DFT results

We ran r²SCAN on B2 Co2 Dy1 (I4/mmm, No. 139) and found that its reflectance (λ = 450 nm) is 41 %, its reflectance (λ = 550 nm) is 48 %, its reflectance (λ = 633 nm) is 51 % and its reflectance (λ = 650 nm) is 51 %.
When Hf2 Mn1 (P-3m1, No. 164) is calculated with r²SCAN, the reflectance (λ = 450 nm) is 48 %, the reflectance (λ = 550 nm) is 54 %, the reflectance (λ = 633 nm) is 59 % and the reflectance (λ = 650 nm) is 60 %.
We ran r²SCAN on Co4 Mn2 Zn3 (P-3m1, No. 164) and found that its reflectance (λ = 450 nm) is 52 %, its reflectance (λ = 550 nm) is 48 %, its reflectance (λ = 633 nm) is 48 % and its reflectance (λ = 650 nm) is 48 %.
We ran r²SCAN on Sc2Ru2Ga (P4/mbm) and found that its reflectance (λ = 450 nm) is 54 %, its reflectance (λ = 550 nm) is 56 %, its reflectance (λ = 633 nm) is 57 % and its reflectance (λ = 650 nm) is 57 %.
We ran r²SCAN on Ba2 Ni1 Rh1 Zn6 (R-3m, No. 166) and found that its reflectance (λ = 450 nm) is 44 %, its reflectance (λ = 550 nm) is 46 %, its reflectance (λ = 633 nm) is 48 % and its reflectance (λ = 650 nm) is 46 %.
We ran r²SCAN on Ga3 In1 Sn3 (P6<sub>3</sub>/m, No. 176) and found that its reflectance (λ = 450 nm) is 90 %, its reflectance (λ = 550 nm) is 90 %, its reflectance (λ = 633 nm) is 90 % and its reflectance (λ = 650 nm) is 90 %.
When Ga1 Ni1 Pt1 (P6<sub>3</sub>/mmc, No. 194) is calculated with r²SCAN, the reflectance (λ = 450 nm) is 52 %, the reflectance (λ = 550 nm) is 58 %, the reflectance (λ = 633 nm) is 57 % and the reflectance (λ = 650 nm) is 57 %.
When CaAg4As2 (R-3m) is calculated with r²SCAN, the reflectance (λ = 450 nm) is 44 %, the reflectance (λ = 550 nm) is 50 %, the reflectance (λ = 633 nm) is 50 % and the reflectance (λ = 650 nm) is 50 %.
We ran r²SCAN on Pt1 Sn3 Y1 (I4mm, No. 107) and found that its reflectance (λ = 450 nm) is 60 %, its reflectance (λ = 550 nm) is 64 %, its reflectance (λ = 633 nm) is 62 % and its reflectance (λ = 650 nm) is 62 %.
When Nb4 Sb2 Si1 (I4/mcm, No. 140) is calculated with r²SCAN, the reflectance (λ = 450 nm) is 49 %, the reflectance (λ = 550 nm) is 53 %, the reflectance (λ = 633 nm) is 52 % and the reflectance (λ = 650 nm) is 53 %.
We ran r²SCAN on Ba1 Ir2 Zn2 (I4/mmm, No. 139) and found that its reflectance (λ = 450 nm) is 53 %, its reflectance (λ = 550 nm) is 57 %, its reflectance (λ = 633 nm) is 60 % and its reflectance (λ = 650 nm) is 59 %.
We ran r²SCAN on Ga1 N1 Nb3 (Cmcm, No. 63) and found that its reflectance (λ = 450 nm) is 54 %, its reflectance (λ = 550 nm) is 56 %, its reflectance (λ = 633 nm) is 57 % and its reflectance (λ = 650 nm) is 57 %.
When Ag1 In3 La3 Pd2 (P-62m, No. 189) is calculated with r²SCAN, the reflectance (λ = 450 nm) is 47 %, the reflectance (λ = 550 nm) is 57 %, the reflectance (λ = 633 nm) is 56 % and the reflectance (λ = 650 nm) is 55 %.
We ran r²SCAN on Y2InGa2 (P4/mbm) and found that its reflectance (λ = 450 nm) is 57 %, its reflectance (λ = 550 nm) is 49 %, its reflectance (λ = 633 nm) is 50 % and its reflectance (λ = 650 nm) is 51 %.
We ran r²SCAN on Ti5NbCo4 (P4/mmm) and found that its reflectance (λ = 450 nm) is 54 %, its reflectance (λ = 550 nm) is 50 %, its reflectance (λ = 633 nm) is 50 % and its reflectance (λ = 650 nm) is 51 %.
We ran r²SCAN on Cu2 Ti3 Zr1 (P4mm, No. 99) and found that its reflectance (λ = 450 nm) is 59 %, its reflectance (λ = 550 nm) is 64 %, its reflectance (λ = 633 nm) is 61 % and its reflectance (λ = 650 nm) is 60 %.
We ran r²SCAN on CaAu2Ga (Pnma) and found that its reflectance (λ = 450 nm) is 60 %, its reflectance (λ = 550 nm) is 57 %, its reflectance (λ = 633 nm) is 57 % and its reflectance (λ = 650 nm) is 58 %.
We ran r²SCAN on Heusler Pd2TiSn (Fm-3m) and found that its reflectance (λ = 450 nm) is 44 %, its reflectance (λ = 550 nm) is 51 %, its reflectance (λ = 633 nm) is 44 % and its reflectance (λ = 650 nm) is 43 %.
We ran r²SCAN on Zr4AuZnC2 (P-6m2) and found that its reflectance (λ = 450 nm) is 45 %, its reflectance (λ = 550 nm) is 34 %, its reflectance (λ = 633 nm) is 35 % and its reflectance (λ = 650 nm) is 36 %.
When Bi1 Ge1 La2 Pd2 (P-6m2, No. 187) is calculated with r²SCAN, the reflectance (λ = 450 nm) is 39 %, the reflectance (λ = 550 nm) is 34 %, the reflectance (λ = 633 nm) is 43 % and the reflectance (λ = 650 nm) is 46 %.
When LaZrCu (Cmcm) is calculated with r²SCAN, the reflectance (λ = 450 nm) is 61 %, the reflectance (λ = 550 nm) is 58 %, the reflectance (λ = 633 nm) is 56 % and the reflectance (λ = 650 nm) is 56 %.
When Ge4 Ho4 In1 Ni2 (C2/m, No. 12) is calculated with r²SCAN, the reflectance (λ = 450 nm) is 47 %, the reflectance (λ = 550 nm) is 50 %, the reflectance (λ = 633 nm) is 51 % and the reflectance (λ = 650 nm) is 51 %.
When Li1 O2 Ru1 (Pnnm, No. 58) is calculated with r²SCAN, the reflectance (λ = 450 nm) is 40 %, the reflectance (λ = 550 nm) is 45 %, the reflectance (λ = 633 nm) is 50 % and the reflectance (λ = 650 nm) is 50 %.
We ran r2SCAN+rVV10 on Y8PTe4S3 (R-3m) and found that its reflectance (λ = 450 nm) is 24 %, its reflectance (λ = 550 nm) is 37 %, its reflectance (λ = 633 nm) is 42 % and its reflectance (λ = 650 nm) is 41 %.
When Ga1 Sc3 Te2 (C2/m, No. 12) is calculated with r²SCAN, the reflectance (λ = 450 nm) is 38 %, the reflectance (λ = 550 nm) is 38 %, the reflectance (λ = 633 nm) is 38 % and the reflectance (λ = 650 nm) is 38 %.
When Rb5UO5 (C2/m) is calculated with r2SCAN+U, the reflectance (λ = 450 nm) is 6 %, the reflectance (λ = 550 nm) is 8 %, the reflectance (λ = 633 nm) is 6 % and the reflectance (λ = 650 nm) is 6 %.
We ran r²SCAN on Y5Si3H (P63/mcm) and found that its reflectance (λ = 450 nm) is 48 %, its reflectance (λ = 550 nm) is 44 %, its reflectance (λ = 633 nm) is 42 % and its reflectance (λ = 650 nm) is 42 %.
We ran r²SCAN on Au1 Pd1 Rh1 Zn3 Zr3 (P-6, No. 174) and found that its reflectance (λ = 450 nm) is 52 %, its reflectance (λ = 550 nm) is 58 %, its reflectance (λ = 633 nm) is 57 % and its reflectance (λ = 650 nm) is 57 %.
We ran r²SCAN on Ca1 Co1 Si2 (Cmcm, No. 63) and found that its reflectance (λ = 450 nm) is 38 %, its reflectance (λ = 550 nm) is 40 %, its reflectance (λ = 633 nm) is 49 % and its reflectance (λ = 650 nm) is 51 %.
When Y4TlIn3 (P4/mmm) is calculated with r²SCAN, the reflectance (λ = 450 nm) is 63 %, the reflectance (λ = 550 nm) is 61 %, the reflectance (λ = 633 nm) is 61 % and the reflectance (λ = 650 nm) is 61 %.
We ran r²SCAN on Ag3 La1 O12 Ti4 (Im-3, No. 204) and found that its reflectance (λ = 450 nm) is 25 %, its reflectance (λ = 550 nm) is 27 %, its reflectance (λ = 633 nm) is 30 % and its reflectance (λ = 650 nm) is 30 %.
We ran r²SCAN on Mg5 Pd6 Ti1 (Cmmm, No. 65) and found that its reflectance (λ = 450 nm) is 57 %, its reflectance (λ = 550 nm) is 61 %, its reflectance (λ = 633 nm) is 67 % and its reflectance (λ = 650 nm) is 67 %.